First-principles data

compound, symmetry, case, theory, remark, result
SnGe₃Si₆, Imm2, -3% biaxial strain in the (100) plane, DFT (r2SCAN), "doubtful: differences from other cells or methods may come from unequal k-meshes, smearings or other settings; without LO-TO splitting", highest phonon wavenumber at q = 0 (without LO–TO splitting) 510 1/cm
AgAcPH, P4/nmm, +1.2% shear strain between [100] and [001], hybrid DFT (HSE06), -, calculated band-gap energy 0.5 eV